[DFT-HSE06] Ag1 Br6 Na2 Sb1 (R3, #146), iodine-for-bromine substitution (I_{Br}) (site 1 of 2), 1 in 24 (remark: doubtful: it includes the strain energy of another functional's geometry): substitutional energy = 0.43 eV
[HISS] F1 Ir1 S1 (P3m1, #156), 2D sheet, 1 layer: computed min. direct gap = 4.143 eV
[DFT-r2SCAN] α-TeO2 (P41212), Fe substituting for Te, 1 in 16 (remark: doubtful): substitutional energy = 0.32 eV
[DFT-r2SCAN] N1 Ta2 Zr1 (P4/nmm, #129), (100) face, 6.6 Å film: WF = 3.65 eV
[PET-MAD-S 1.6 (machine-learned potential)] Sc2GaSn3 (I41/amd): ΔHf = -0.48 eV atom⁻¹
[DFT-HSE06] Ag6InSb (P4/mmm), Li substituting for Ag (next to 8 Ag, 2 In and 2 Sb), 1 in 24: substitutional energy = -0.72 eV
[r2SCAN+rVV10] Mg1 O4 V2 (I4₁/amd, #141), nickel-for-vanadium substitution (Ni_{V}), 1 in 8: density of states N(E) averaged over approximately EF ± 0.4 eV = 0.460 states/eV per atom, spin polarization P close to the Fermi level = -11.68 %, largest local magnetic moment (spin contribution) = 1.639 μB
[PBEsol+DMFT] V5Mn6Ge (Cmmm): maximum long-time d-shell magnetic moment in the paramagnetic phase = 0.449 μB, instantaneous d-shell moment (maximum over sites) = 2.086 μB, quasiparticle mass enhancement = 1.556
[DFT-HSE06] Ni4 O5 Zn1 (C2/m, #12), (100) face, 8.5 Å film (remark: not the ground state; doubtful): E_vac − E_CBM = 7.00 eV
[HLE16] K1 Li1 O1 (Cmce, #64), (001) face, 9.6 Å film: E_vac − E_CBM = 1.58 eV
[DFT-r2SCAN] Mg1 Pd1 Sr1 (Pnma, #62), (100) face, 15.0 Å film (remark: doubtful): density of states N(E) averaged over approximately EF ± 0.2 eV = 0.476 states/eV per atom
[DFT-PBEsol] ScMnGe (I4/mmm): density of states N(E) averaged over approximately EF ± 0.2 eV = 0.889 states/eV per atom, spin polarization P close to the Fermi level = -31.97 %, Voigt–Reuss–Hill shear modulus = 67.46 GPa, modulus of elasticity (Hill average) = 169.2 GPa, C11 = 175.5 GPa, C12 = 92.67 GPa
[rev-vdW-DF2] Pt2 Se6 Sn1 (P3̄1m, #162), 2D sheet, 2 layers: CBM effective mass = 1.11 m_0
[DFT-HSE06] Se1 Sr6 Te5 (C2/m, #12), chlorine-for-tellurium substitution (Cl_{Te}) (site 1 of 3), 1 in 15: computed max. energy gap near EF = 2.538 eV, computed ε(lowest unoccupied) − ε(highest occupied) = 0.000 eV
[DFT-r2SCAN] Al1 Ga2 N1 P2 (I4̄m2, #119), silicon-for-aluminum substitution (Si_{Al}), 1 in 5: a-axis length = 3.635 Å, unit cell dimension c = 15.40 Å, avg. dopant–NN distance (4 neighbors) = 2.240 Å, per-atom volume change ΔV/V0 = -0.414 %
[MGGAC] Ca2MgPt2, (100) film, about 9 Å thick, with Ba for the outermost Ca (remark: doubtful): density of states N(E) averaged over approximately EF ± 0.2 eV = 0.439 states/eV per atom